HSE06 with spin-orbit coupling where it matters, over all directions predicts that Cu2ZnGaSi2P3S3 (space group P2) has a CBM effective mass of 0.39 m_e.
r2SCAN, without spin-orbit coupling predicts that ZnBe2Te3 (space group P6_3mc) has a CBM effective mass of 0.46 m_e.
HSE06 with spin-orbit coupling where it matters, over all directions gives Hg3V2O6 (space group P-1) (carriers: electrons) a CBM effective mass of 0.62 m_e.
HSE06 with spin-orbit coupling where it matters, over all directions gives ordered Mg0.25Cd0.25Zn0.5Te (space group Cm) (carriers: both) a CBM effective mass of 0.14 m_e.